PBEsol gives Cd₂Hg₂S₂SeTe in Amm2 an E_form of -0.3 eV/atom.
PET-OMat-S (machine-learned potential) gives the W-Pt compound W₃Pt in Pm-3n an E_form of 0.0 eV/atom.
PBEsol predicts that the Mg-Mn-Au-Zn compound MgMnAu₄Zn₂ in P4/mmm has an E_form of -0.3 eV/atom.
r2SCAN predicts that Ti₂VTe₄ (titanium vanadium telluride) in P-1 (remark: doubtful) has an E_form of -0.8 eV/atom.
HSE06 gives NbSnPt₂S₈ (niobium tin platinum sulfide) in C2/m (remark: doubtful: it includes the strain energy of another functional's geometry) an E_form of -0.6 eV/atom.
PET-OMat-S (machine-learned potential) predicts that the Ru-Pt-Cu-Al compound RuPtCuAl₃ in Pmm2 has an E_form of -0.1 eV/atom.
PET-OMAD-S (machine-learned potential) predicts that Ba₂Na₃Se₂Te₂ in I4/mmm has an E_form of -1.1 eV/atom.
MACE-MPA-0 (machine-learned potential) gives Au3TaTe4 in P-42m (remark: doubtful: it relaxed to a cell whose proportions differ from the given one's by over 8%) an E_form of -0.1 eV/atom.
MACE-MPA-0 (machine-learned potential) gives CrFe2Cu in I4/mmm an E_form of 0.2 eV/atom.
HSE06 predicts that the Au-Al compound Au₇Al in P-1 (remark: doubtful: it includes the strain energy of another functional's geometry) has an E_form of -0.1 eV/atom.
RPA@r2SCAN gives CaPtGe₂ (calcium platinum germanide) in R-3m an E_form of -0.6 eV/atom.
LDA gives YPt₃B₂ (yttrium platinum boride) in P6/mmm an E_form of -0.6 eV/atom.
HSE06 gives Pb₂SrCaTe₄ (lead strontium calcium telluride) in P2/m an E_form of -1.2 eV/atom.
r2SCAN gives the Re-Pt compound Re₃Pt₅ in Cmmm an E_form of 0.0 eV/atom.
r2SCAN predicts that the Ce-Pd-Zn compound CePd₂Zn₃ in P6/mmm has an E_form of -0.6 eV/atom.
SCAN gives Sn₂Zr₂O (tin zirconium oxide) in P4/mmm (remark: doubtful: it includes the strain energy of another functional's geometry) an E_form of -0.9 eV/atom.
PBEsol gives Hf₂ZrTiSi₄ (hafnium zirconium titanium silicide) in Pm an E_form of -0.9 eV/atom.
TM predicts that the Ba-Au compound BaAu in Pnma (remark: doubtful: it includes the strain energy of another functional's geometry) has an E_form of -0.6 eV/atom.
PBEsol predicts that the Hf-Mo-Co compound Hf₅MoCo₄ in P4/mmm has an E_form of -0.3 eV/atom.
r2SCAN+SOC predicts that Hf₃AlN (hafnium aluminum nitride) in Cmcm (remark: doubtful: it includes the strain energy of another functional's geometry) has an E_form of -1.1 eV/atom.
r2SCAN gives the Ta-Mn-Ir compound Ta₅Mn₄Ir in P4/mmm an E_form of -0.2 eV/atom.
LDA gives MnNi₃Te₂Se₂ in Cmm2 (remark: doubtful: it includes the strain energy of another functional's geometry) an E_form of -0.2 eV/atom.
r2SCAN+D3(BJ) predicts that SnSbTe3 in R-3 (remark: doubtful: it includes the strain energy of another functional's geometry) has an E_form of -0.1 eV/atom.
r2SCAN gives the Au-Ni compound Au₇Ni₃ in C2/m an E_form of 0.1 eV/atom.
r2SCAN gives Rh5CoAl6 in Cmmm an E_form of -1.1 eV/atom.
HSE06 gives HfNbS₃Te in P3m1 (remark: doubtful: it includes the strain energy of another functional's geometry) an E_form of -1.1 eV/atom.
r2SCAN+D3(BJ) gives SnHfS₂Se₂ in C2/m an E_form of -1.1 eV/atom.
MACE-MPA-0 (machine-learned potential) predicts that Ti2AuAg in I4/mmm has an E_form of -0.1 eV/atom.
r2SCAN gives BaGa₂Al₂O₇ (barium gallium aluminum oxide) in R32 an E_form of -2.5 eV/atom.
HSE06 predicts that ZrW₂AlC₂ (zirconium tungsten aluminum carbide) in P6₃/mmc (remark: doubtful: it includes the strain energy of another functional's geometry) has an E_form of -0.4 eV/atom.
HSE06 predicts that MgCd4O5 in I4/m has an E_form of -1.4 eV/atom.
r2SCAN gives Zn2Pb2AsP2Sb in P1 an E_form of -0.1 eV/atom.